Crystal; Case; Method; Remark; Result
gas-phase reaction NiCl2(NHMe2) → NiCl2 + HNMe2; -; r2SCAN-D4//PBE0-D3(BJ); this method missed its lab check; bond dissociation enthalpy at 298 K 138.5 kJ/mol
the gas-phase dissociative ionization e⁻ + Hf(NH2)3 → Hf(NH2)2 + NH2⁺ + 2 e⁻; -; ωB97M-V//ωB97X-D3(BJ); "not checked against measurements; the spin-orbit correction may lower a closed shell slightly too much"; thermochemical threshold energy at 0 K 15.36 eV
fluorinated silicate glass (SiOF) containing 7 at.% F (Si36F8O68 cell); reaction Si-F + HBr → Si-Br + HF of one molecule with one Si-F bond, at one 1.58 Å bond picked as typical, with the attacked Si bonded to F at 1.58, O at 1.60, O at 1.60 and O at 1.63 Å, and the leaving F to 1 Si, in the product; r2SCAN+rVV10; the glass is a bond-switching model; distance from the attacked Si to the molecule's Br 2.18 Å
otherwise clean silicon (001)-(2×1) surface; "reaction Si2H5* → SiH2* + SiH3* (decomposition of an adsorbed fragment; the group's SiH3 moves to a surface Si atom that is three or more bonds from its site, and its Si atom bonds to a surface Si atom that is bonded to its site) at neighbouring atoms of two dimers in one row (Si-Si2H5 and Si-H), 2.36 nm² cell"; rev-vdW-DF2//r2SCAN+rVV10; "r2SCAN+rVV10 missed its lab check on barriers; a bare dimer is flat rather than buckled in some state; a spin crossing wasn't calculated; an unconfirmed saddle"; "activation barrier 0.91 eV; reverse barrier 1.54 eV"
S on Ge's site in free-standing monolayer GeS (puckered); -; DFT-HSE06; "one charge is never the lowest in HSE06 (negative U); an unsure charge correction; such values missed their lab check"; "transition level above valence band (-1/-2) 1.53 eV; transition level below conduction band (-1/-2) 0.92 eV; transition level relative to the vacuum level (-1/-2) -4.06 eV"
gas-phase reaction RuCp2 + Si(CH3)(OSiH3)3 → Ru(CH3)Cp + Si(OSiH3)3(cyclo[CHCHCHCHCH]); "second reactant: a molecular model of a methyl; surface modeled: a low-k organosilicate"; PW6B95-D3(BJ)//ωB97X-D3(BJ); not checked against measurements; reaction enthalpy at 298 K 367.9 kJ/mol
a regular Si-Si bond near the interface of SiO2 on Si(001); 0.2 Å into the amorphous SiO2 from interface 2, total charge 0, reaction: Si-Si + H2O → Si-OH + H-Si; r2SCAN + transition-state theory with a kT/h prefactor; "one path at one site in one model; the bonds that change differ from those named; an end point may not be fully relaxed; not checked against measurements"; "log10 of the zero-point-corrected forward rate per second (at 125 °C) -13.3; log10 of the zero-point-corrected forward rate per second (at 400 °C) -2.4; log10 of the zero-point-corrected reverse rate per second (at 125 °C) -9.6; log10 of the zero-point-corrected reverse rate per second (at 400 °C) -0.2"
amorphous phase of InGaZnO4 (3 K/ps quench); "Ga atom (neighbours O at 1.92, 1.97, 2.00, 2.02 and 2.06 Å; H at 1.72 Å; nearest metal Ga at 2.96 Å; 1.72 Å from the defect) at interstitial H (charge -1; as H on metal; nearest metals Ga at 1.7 Å, Zn at 1.8 Å, Ga at 2.5 Å, In at 2.9 Å and In at 3.2 Å)"; DFT-r2SCAN; "such values missed their lab check; a learned potential made the glass; usually not the lowest form at this charge"; "quadrupole coupling C_Q of ⁷¹Ga -7.1 MHz; field-gradient asymmetry η 0.46"
a bilayer of PtSSe (S-Pt-Se from the bottom) on H-MoTe2 in AbA BaC stacking; sites lettered from the bottom, anions in capitals, strained to a common lattice; optB86b-vdW; "not checked against measurements; sensitive to the choice of valence shells"; interlayer spacing between the facing atomic planes 3.126 Å
a single Rh adatom on Rh(111) with Pt in a quarter of its top layer; -; DFT-PBEsol; "functionals disagree on its spin; the added element's arrangement is assumed"; "distance to the nearest Rh atom (at its lowest site) 2.44 Å; height above the clean surface's outermost atom (at its lowest site) 1.81 Å; Bader charge (at its lowest site) 0.06 e; magnitude of its Hirshfeld spin moment (at its lowest site) 0.00 μB"
dissociative electron attachment to gas-phase C2F3Cl forming CF2⁻ and CFCl; parent molecule: chlorotrifluoroethylene; CCSD(T)//ωB97X-D3(BJ); not checked against measurements; thermochemical threshold energy at 0 K 3.30 eV
hydroxylated m-ZrO2(-111) with 4.5 bridging OH/nm²; "H2O adsorbed on a full inhibitor layer of (dimethylamino)trimethylsilane (bound by SiMe3(NMe2) + H* → SiC3H9* + C2H7N; 3.0 per nm²), 1.33 nm² cell"; HSE06-D3(BJ)//r2SCAN+rVV10; r2SCAN+rVV10 missed its lab check on layers' densities and losses; molecular adsorption energy (negative if bound) -0.75 eV